DFT results

formula & symmetry & system & method & remark & result \\
\hline
Hf9Zr6PSe20Te9 & P31m & - & rVV10 & - & near-Fermi-level density of states (DOS, window half-width ≈ 0.4 eV) 0.222 states/eV per atom \\
(010) Cd2HgO3 surface & Imm2 & 5.4 Å slab & HSE06 & - & ionisation energy 6.14 eV \\
BiMnSe3 & P21/m & (010) surface, 7.3 Å film & PBEsol+DMFT & - & largest paramagnetic-state d-shell local moment at long times 3.707 μB; largest instantaneous d-shell magnetic moment 3.858 μB \\
HfPd5Cu2 & C2/m & neutral vacancy on the Pd sublattice (V_{Pd}) (next to 4 Cu, 2 Hf and 6 Pd), 32 atoms per supercell, pure elements as reference & PBEsol & - & E_form 2.04 eV \\
Bi2WO6 & P4_2/mnm & neutral H interstitial (H_{i}), cell size N_atoms = 36 & AM05 & - & net spin magnetisation per cell 0.999 μB \\
(0001) ordered W0.6Mo0.4 surface & R-3m & 13.6 Å slab & LDA & - & near-Fermi-level density of states (DOS, window half-width ≈ 0.2 eV) 0.650 states/eV per atom \\
Ta2NbWC3 & R3m & (11-20) surface, 6.2 Å film & r2SCAN+SOC & - & near-Fermi-level density of states (DOS, window half-width ≈ 0.2 eV) 0.541 states/eV per atom \\
ScCu2Al & Fm-3m & neutral Cu-on-Al antisite, 32-atom cell, from the pure elements & PET-OMat-S (machine-learned potential) & - & E_form 1.14 eV \\
(010) Pd5Se surface & C2/m & 8.7 Å slab & r2SCAN & - & work function 4.96 eV \\
Ag2BiO3 & Pnn2 & substitutional Br on the O site (Br_{O}) (site 1 of 3), substitution level 1/12 & LDA & - & net spin magnetisation per cell 0.988 μB; maximum local spin moment 0.142 μB \\
(010) YbBr2 surface & Pbcn & 8.1 Å slab & TM & 4f levels left out & calculated electronic band gap 4.28 eV \\
LaAu7Zn5 & C2 & Pt substituting for Au (next to 9 Au, 1 La and 4 Zn), 1 in 14 & r2SCAN+rVV10 & - & near-Fermi-level density of states (DOS, window half-width ≈ 0.4 eV) 0.327 states/eV per atom \\
(001) LaPtGe2 surface & Cmcm & 8.8 Å slab & r2SCAN & - & surface formation energy 1.00 J m-2 \\
(11-20) IrCo2NiGa4 surface & R-3m & 4.1 Å slab & HSE06 & - & calculated electronic band gap 0.00 eV \\
Co2FeAl & Fm-3m & substitutional In on the Co site (In_{Co}), substitution level 1/16 & PBEsol+DMFT & - & largest paramagnetic-state d-shell local moment at long times 2.526 μB; largest instantaneous d-shell magnetic moment 2.744 μB \\
Ir3Pt & R-3m & (11-20) surface, 6.8 Å film & HSE06 & doubtful: it includes the strain energy of another functional's geometry & surface formation energy 2.85 J m-2 \\